Simulation summary

We ran v2-sregTM on a film with its surfaces parallel to the (101) planes of C2NZr6 (about 10 Å thick ({301} on the underlying tetragonal axes), with Ge for the outermost C) and found that its mean density of states in a window of roughly ±0.2 eV centred on E_F is 0.904 states/eV per atom.
We ran r2SCAN on RuN2 (Pnnm) and found that its mean density of states in a window of roughly ±0.2 eV centred on E_F is 0.344 states/eV per atom.